Computed values

A surface Cu atom (bonded to 9 Cu, and to Cl and Sn of the adsorbate; level with the adsorbate-free surface's top heavy atom) beside reacted SnCl4 (split into Cl2Sn (on Cu) and 2 × Cl (on Cu)) on clean Cu(111) surface (coverage 1.14 per nm²) was studied in r²SCAN ΔSCF on r²SCAN+rVV10 geometries (remark: its lab check passed, but had no case like this; other products may be lower), where its core-level Cu 2p3/2 binding energy (from the Fermi level, calibrated to one measured line) equals 932.92 eV, its core-level Cu 2p3/2 binding-energy shift (relative to the substrate's own line) equals 0.11 eV, its initial-state part of the Cu 2p3/2 shift (relative to the substrate's own line) equals 0.05 eV and its final-state (screening) part of the Cu 2p3/2 shift (relative to the substrate's own line) equals 0.06 eV.